Fe3Co5Pd2 (space group P3m1), Cu substituting for Fe (site 2 of 3), 11.1% Cu | PBEsol | cell parameter a: 2.565 Å | cell length c: 20.49 Å | mean dopant–neighbour distance over the 12 closest atoms: 2.551 Å | change in average atomic volume: -0.040 %
AgAlS2 (space group P3m1), Ge-for-Al substitution, 5.56% Ge-doped | r2SCAN | cell parameter a: 3.527 Å | cell length c: 6.846 Å | mean dopant–neighbour distance over the 6 closest atoms: 2.507 Å | change in average atomic volume: 0.460 %